First-principles data

PBEsol predicts that the (101) surface of L10 NiFe in P4/mmm (12.1 Å film) has a work function of 5.0 eV.
r2SCAN+rVV10 gives LaYTaNbO8 in C2 (remark: doubtful: it includes the strain energy of another functional's geometry) a mixing energy relative to LaYNb2O8 and LaYTa2O8 in the C2 structure of 0.413 meV/atom.